Computed values

## InGaZnO₄ (amorphous, low density, 5.24 g/cm³), O atom (bonded to 1 In, 2 Ga and 1 Zn; 2.53 Å from the defect) at an O vacancy (charge 0; the missing O was bonded to 1 In, 1 Ga and 2 Zn; nearest metals Ga at 1.5 Å, In at 1.9 Å, Zn at 2.4 Å, Zn at 2.5 Å and Zn at 3.6 Å)
DFT (r2SCAN) results
remark: not checked against measurements; a learned potential made the glass; with the core hole its sign may differ
initial-state O 1s core-level binding energy shift relative to the O average in the defect-free film: 1.19 eV
initial-state O 1s core-level binding energy shift relative to the same atom in the defect-free structure: 0.17 eV